1. Pb$_3$Ir$_4$O$_{14}$ (R$\bar{3}$m), neutral missing oxygen atom: r2SCAN meta-GGA net magnetic moment of the vacancy supercell relative to the pristine supercell -2.32 μB
2. CoMn$_2$AuO$_6$ (C2/m): r2SCAN+U V/N 13 Å^3/atom
3. Ba$_2$CdHfO$_5$ (Ima2): r2SCAN meta-GGA net magnetic moment μ 0.0 μB/atom
4. ordered CsIn$_{0.5}$Al$_{0.5}$Te$_2$ (C2): r2SCAN+rVV10 crystallographic density D$_x$ 4.59 g/cm^3, E$_{hull}$ (compound itself excluded from the hull) 26 meV/atom, cohesive energy 3.18 eV atom⁻¹
5. La2PaO3Te2 (P4/nmm): r2SCAN meta-GGA crystallographic density D$_x$ 7.71 g/cm^3, E$_{hull}$ (compound itself excluded from the hull) 68 meV/atom, cohesive energy 6.40 eV atom⁻¹, total DOS at the Fermi energy 0.12 per eV per atom
6. KLiCuPO$_4$ (P3$_2$): r2SCAN meta-GGA heat of formation -2.0 eV atom⁻¹
7. Zr$_5$ZnSb$_2$ (C2): r2SCAN+rVV10 heat of formation -0.7 eV atom⁻¹
8. sillenite Bi$_{12}$ZnO$_{20}$: r2SCAN+rVV10 (remark: with most of the surface rearranged) area-weighted mean surface energy from the Wulff construction 0.56 J m-2, ECS flatness 1, elongation of the Wulff shape 1, sphericity of the Wulff shape 0.98, formation energy ΔE$_f$ for a 5 nm crystallite -1.220 eV atom⁻¹
9. AuRh$_2$Te$_4$ (P$\bar{1}$): r2SCAN+rVV10 V/N 24 Å^3/atom
10. quartz-type gallium(III) arsenate: r2SCAN meta-GGA ion-clamped dielectric constant (r²SCAN) 2.91
11. Ru$_{15}$IrSi$_{16}$ (Fm$\bar{3}$m): a learned potential, quasi-harmonic to first order, on a structure that the potential relaxed and DFT didn't thermal expansion coefficient along the c axis at 300 K from a machine-learned potential 8.0 ppm/°C
12. Y2Ir7 (P63/mmc): r2SCAN meta-GGA heat of formation -0.6 eV atom⁻¹
13. SrHgSn2P2 (P-3m1), face: (0 0 1): r2SCAN+rVV10 area-weighted mean surface energy from the Wulff construction 0.40 J m-2, area fraction of the dominant facet family in the Wulff shape 32 %, ECS flatness 1.46, elongation of the Wulff shape 1, formation energy ΔE$_f$ for a 5 nm crystallite -0.384 eV atom⁻¹, relative area of the {0001} form in the equilibrium morphology 32 %
14. Ni$_7$AlP (Pmmm): DFT-LDA crystallographic density D$_x$ 8.14 g/cm^3, total DOS at the Fermi energy 0.63 per eV per atom
15. Fe$_5$Al$_3$ (Pmmm): r2SCAN meta-GGA net magnetic moment μ 1.5 μB/atom
16. chalcopyrite zinc silicon diphosphide (I$\bar{4}$2d): DD-r2SCANH with spin-orbit coupling excess of the smallest direct bandgap over the fundamental bandgap at the DD-r2SCANH level 0.00 eV
17. V6MoTc2 (C2/m): r2SCAN meta-GGA theoretical bandgap 0.0 eV
18. LiTiSi (P6$_3$/mmc): r2SCAN meta-GGA bulk modulus K 89 GPa
19. Mo$_{16}$Se$_{31}$ (R3m), non-spin-polarized: r2SCAN+rVV10 V/N 21 Å^3/atom
20. Ni5Pt3 (Cmmm): r2SCAN meta-GGA V/N 13 Å^3/atom
21. InAl$_2$N$_3$ (Cmc2$_1$), carbon atom occupying a nitrogen lattice site: the study of a defect (r2SCAN+rVV10, against HSE06's band edges) ΔE$_f$ of the defect at midgap under optimal growth conditions for its formation 3.79 eV
22. GaTiO$_3$ (C2/m): r2SCAN meta-GGA bulk modulus K 170 GPa
23. LiNiIrSi (F$\bar{4}$3m): r2SCAN meta-GGA heat of formation -0.6 eV atom⁻¹
24. GeSi$_2$O$_6$ (C2/c): r2SCAN meta-GGA bulk modulus K 25 GPa